Calculated properties

With GGA-PBEsol, we obtain for Sr2In2S5 in Ima2 an E_form of -1.26 eV/atom.
With EV93, we obtain for Cu4Cr in I4/m a mean density of states in a window of roughly ±0.2 eV centred on E_F of 0.486 states/eV per atom, a near-E_F spin polarization of 26.76 % and a maximum local spin moment of 3.162 Bohr magnetons.
With GGA-PBEsol, we obtain for V4Ta3Hf in Cmmm a mean density of states in a window of roughly ±0.2 eV centred on E_F of 1.800 states/eV per atom.
With optB88-vdW, we obtain for In8P3Sb5 in C222 a mean density of states in a window of roughly ±0.4 eV centred on E_F of 0.431 states/eV per atom.
Calculations on Cd2PbSiP4 in I-42m (on the lattice of Cd2PbSiAs4) with LDA yield a mean density of states in a window of roughly ±0.2 eV centred on E_F of 0.247 states/eV per atom.
With PBEsol+SOC, we obtain for triuranium silicide (U3Si) in I4/mmm (C2/m starting geometry) (remark: doubtful: it includes the strain energy of another functional's geometry) an E_form of -0.25 eV/atom. In the lab, U3Si (I4/mcm) shows a formation enthalpy of -22 kcal/mol (298 K).
Calculations on Ga6InP3As4 in R3m with SevenNet-l3i5 (machine-learned potential) yield an E_form of -0.34 eV/atom.
With r²SCAN, we obtain for Mn2C in Pnnm (spins parallel) (remark: doubtful) a net spin moment of 1.77 μ_B/atom.